Calculated properties

With PBEsol+DMFT, we obtain for a neutral copper antisite on the iron site in Hf3Fe2Cu (#123) (supercell of 24 atoms) a largest lasting moment of a d shell in the paramagnet of 0.354 μB and a largest instantaneous moment of a d shell of 1.701 μB.
With PBEsol+DMFT, we obtain for TiAuZn2 (#216) a largest lasting moment of a d shell in the paramagnet of 0.240 μB, a largest instantaneous moment of a d shell of 1.751 μB and a mass enhancement of the quasiparticles of 1.210.